| crystal | symmetry | case | method | calculated band-gap energy [eV] |
|---|---|---|---|---|
| Pb3HfZr2O9 | P4/mmm | at 10 GPa | DFT-PBE | 2.47 |